DFT results

Ta2LuScO8 [P2, monoclinic] was studied in DFT (PBE), where its density equals 7.910 g/cm³, its mean distance to the nearest neighbour equals 1.978 Å, its lattice constant a equals 4.937 Å, its lattice constant b equals 5.791 Å, its lattice constant c equals 5.216 Å and its β of the conventional cell equals 92.23 °.

Within DFT (PBEsol), Fe2CoPtB2 [Pma2] is found to have a density of 11.23 g/cm³, a mean distance to the nearest neighbour of 2.140 Å, a lattice constant a of 4.401 Å, a lattice constant b of 5.080 Å, a lattice constant c of 5.123 Å and a mean distance from the Pt site to its 15 nearest neighbours of 2.582 Å.

Mg2PbSeTe2 [Imm2, orthorhombic] was studied in DFT (r2SCAN), where its density equals 4.617 g/cm³, its mean distance to the nearest neighbour equals 2.761 Å, its lattice constant a equals 4.498 Å, its lattice constant b equals 4.715 Å, its lattice constant c equals 20.01 Å and its mean distance from the Mg site to its 4 nearest neighbours equals 2.755 Å.

Within rev-vdW-DF2, PdNb2S6 [C2/m] is found to have a density of 4.675 g/cm³, a mean distance to the nearest neighbour of 2.410 Å, a lattice constant a of 11.81 Å, a lattice constant b of 3.255 Å, a lattice constant c of 9.937 Å and a β of the conventional cell of 115.7 °.

Within DFT (PBEsol), BiLi4H4 [I4/m, tetragonal] is found to have a density of 4.095 g/cm³, a lattice constant a of 7.262 Å and a mean distance from the Bi site to its 4 nearest neighbours of 2.716 Å.

Within DFT (PBE), Bi2ZnCa2 [Ibam, orthorhombic] is found to have a density of 6.130 g/cm³, a mean distance to the nearest neighbour of 2.956 Å, a lattice constant a of 6.836 Å, a lattice constant b of 13.35 Å, a lattice constant c of 6.692 Å and a mean distance from the Ca site to its 8 nearest neighbours of 3.322 Å.

MgSnO2 [P4mm] was studied in PBE+D3(BJ), where its density equals 4.252 g/cm³, its mean distance to the nearest neighbour equals 2.055 Å, its lattice constant a equals 3.865 Å, its lattice constant c equals 4.576 Å and its mean distance from the Mg site to its 4 nearest neighbours equals 2.001 Å.

Within DFT (PBE), TiTaNi4 [F-43m] is found to have a density of 10.05 g/cm³, a mean distance to the nearest neighbour of 2.518 Å, a lattice constant a of 6.741 Å and a mean distance from the Ni site to its 6 nearest neighbours of 2.383 Å.